With rMS-RPBEl, we obtain for ScPdCuGe2 (I-4m2) a volume of 16.5 Å³/atom. With PET-OMat-S (machine-learned potential), we obtain for cubic TaIrSi (F-43m, No. 216) a shear modulus (Hill average) of 74.82 GPa, a Young's modulus (Hill average) of 200.2 GPa, an elastic constant C11 of 285.0 GPa, an elastic constant C12 of 165.5 GPa, an elastic constant C44 of 86.96 GPa and a Poisson's ratio (Hill average) of 0.338. With r2SCAN+SOC, we obtain for CsRb3K2Tl2Te4 (Pm) a volume of 46.8 Å³/atom. With hybrid DFT (HSE06), we obtain for GaIn4P2As3 (Imm2) a calculated band gap of 0.80 eV. With vdW-DF2, we obtain for rhombohedral H4GeNCl3 (R3, No. 146) (pressure: 1 GPa) a volume of 17.5 Å³/atom. Calculations on orthorhombic In2Al3As3P2 (Imm2, No. 44) with SevenNet-0 (machine-learned potential) yield a formation energy of -0.41 eV/atom. Calculations on cubic WO2 (Fm-3m, No. 225) with DFT (r2SCAN) yield a density of states within about 0.4 eV of the Fermi level of 1.290 states/eV per atom. Calculations on cubic NaLiAgP (F-43m, No. 216) with PBEsol+D3(BJ) yield a volume of 15.0 Å³/atom. Calculations on orthorhombic NaLi2Se8S (Imm2, No. 44) with DFT-PBEsol yield a density of states within about 0.4 eV of the Fermi level of 0.258 states/eV per atom and a highest zone-centre vibration of the computed cell of 360.5 cm⁻¹. Calculations on AsTe2 (C2/m) with PBEsol+D3(BJ) yield a density of states within about 0.2 eV of the Fermi level of 0.379 states/eV per atom. Calculations on cubic Rb2TaMnF6 (Fm-3m, No. 225) with DFT-PBEsol yield a volume of 15.6 Å³/atom. With DFT (r2SCAN), we obtain for orthorhombic Hf2TiSi6 (C222, No. 21) a density of states within about 0.2 eV of the Fermi level of 0.362 states/eV per atom.